r²SCAN+rVV10 run on monoclinic (P21/c) Hf0.5Zr0.5O2, clamped to the polar phase's (111) plane at -1% biaxial strain, in its own lowest orientation, one quasi-random Hf16Zr16O64 cell (remark: the monoclinic phase is strongly distorted) finished: effective coordination of Hf atoms = 6.4, average first-shell bond length of Hf = 2.116 Å, effective coordination of Zr atoms = 6.3, average first-shell bond length of Zr = 2.126 Å, effective coordination of O atoms = 3.2, average first-shell bond length of O = 2.125 Å
r²SCAN+rVV10 run on tetragonal (P42/nmc) Hf0.25Zr0.75O2 with uncompensated vacancies on 1.56% of the O sites, stress-free, one quasi-random Zr24Hf8O63 cell finished: effective coordination of Hf atoms = 6.6, average first-shell bond length of Hf = 2.141 Å, effective coordination of Zr atoms = 6.6, average first-shell bond length of Zr = 2.155 Å, effective coordination of O atoms = 3.3, average first-shell bond length of O = 2.151 Å
r²SCAN+rVV10 run on polar orthorhombic Hf₀.₅Zr₀.₅O₂ (S.G. 29, Pca21), 1.56% O site vacancies, uncompensated, (111) film, 0% biaxial strain, one Hf₁₆Zr₁₆O₆₃ SQS finished: effective coordination of Hf atoms = 6.8, average first-shell bond length of Hf = 2.133 Å, effective coordination of Zr atoms = 6.5, average first-shell bond length of Zr = 2.143 Å, effective coordination of O atoms = 3.4, average first-shell bond length of O = 2.137 Å
r²SCAN+rVV10 run on nitrogen-substituted Hf₀.₅Zr₀.₅O₂ in the antipolar orthorhombic Pbca structure (9.38% of anion sites substituted, compensating vacancies on 4.69% of oxygen sites), fully relaxed Hf₁₆Zr₁₆O₅₅N₆ supercell, one special quasi-random structure finished: effective coordination of Hf atoms = 6.6, average first-shell bond length of Hf = 2.132 Å, effective coordination of Zr atoms = 6.4, average first-shell bond length of Zr = 2.146 Å, effective coordination of O atoms = 3.4, average first-shell bond length of O = 2.137 Å
r²SCAN+rVV10 run on SrHfO₃ crystallized in a perovskite lattice, (001) film, biaxial ε∥ = +1%, SG Pnma (remark: not checked against measurements) finished: Hf-site ECoN = 6, maximum Hf displacement from the ideal position = 0.00 Å, maximum O displacement from the ideal position = 0.43 Å
r²SCAN+rVV10 run on perovskite SrHfO3 with 1 Al for Hf and 1 F for O in 8 formula units, lowest arrangement found, stress-free, space group P1 (remark: not checked against measurements) finished: Hf-site ECoN = 5.9, maximum Hf displacement from the ideal position = 0.14 Å, average bond length dav of Al = 1.941 Å, shortest bond distance involving aluminum = 1.864 Å, Al-site ECoN = 5.8, maximum Al displacement from the ideal position = 0.11 Å
r²SCAN+rVV10 run on polar orthorhombic HfO₂ (No. 29) with 3.12% of the anions replaced by N and 1.56% of the O sites vacant to balance charge, supercell of Hf₃₂O₆₁N₂, σij = 0 for all components finished: effective coordination of Hf atoms = 6.7, average first-shell bond length of Hf = 2.131 Å, effective coordination of O atoms = 3.4, average first-shell bond length of O = 2.130 Å, effective coordination of N atoms = 3.8, average first-shell bond length of N = 2.119 Å
r²SCAN+rVV10 run on polar orthorhombic (Pca21) HfO2, clamped to the polar phase's (011) plane at -1% biaxial strain, in its own lowest orientation finished: effective coordination of Hf atoms = 6.8, average first-shell bond length of Hf = 2.126 Å, effective coordination of O atoms = 3.4, average first-shell bond length of O = 2.124 Å
r²SCAN+rVV10 run on O-deficient antipolar orthorhombic (Pbca) HfO₂ with 4.69% of the O sites vacant, uncompensated, supercell of Hf₃₂O₆₁, σij = 0 for all components finished: effective coordination of Hf atoms = 6.5, average first-shell bond length of Hf = 2.129 Å, effective coordination of O atoms = 3.4, average first-shell bond length of O = 2.127 Å
r²SCAN+rVV10 run on nitrogen-substituted Hf₀.₅Zr₀.₅O₂ in the antipolar orthorhombic Pbca structure (6.25% of anion sites substituted, compensating vacancies on 3.12% of oxygen sites), fully relaxed Hf₁₆Zr₁₆O₅₈N₄ supercell, one special quasi-random structure finished: effective coordination of Hf atoms = 6.5, average first-shell bond length of Hf = 2.131 Å, effective coordination of Zr atoms = 6.7, average first-shell bond length of Zr = 2.148 Å, effective coordination of O atoms = 3.4, average first-shell bond length of O = 2.137 Å
r²SCAN+rVV10 run on undoped tetragonal Hf₀.₅Zr₀.₅O₂ (P42/nmc) with charge-uncompensated vacancies on 4.69% of O sites, fully relaxed Hf₁₆Zr₁₆O₆₁ supercell, one special quasi-random structure finished: effective coordination of Hf atoms = 6.5, average first-shell bond length of Hf = 2.134 Å, effective coordination of Zr atoms = 6.3, average first-shell bond length of Zr = 2.161 Å, effective coordination of O atoms = 3.4, average first-shell bond length of O = 2.147 Å
r²SCAN+rVV10 run on oxygen-deficient m-Hf₀.₂₅Zr₀.₇₅O₂, S.G. P21/c, 4.69% of the oxygen sublattice vacant without charge compensation, fully relaxed Zr₂₄Hf₈O₆₁ supercell, one special quasi-random structure finished: effective coordination of Hf atoms = 6.8, average first-shell bond length of Hf = 2.130 Å, effective coordination of Zr atoms = 6.3, average first-shell bond length of Zr = 2.136 Å, effective coordination of O atoms = 3.4, average first-shell bond length of O = 2.135 Å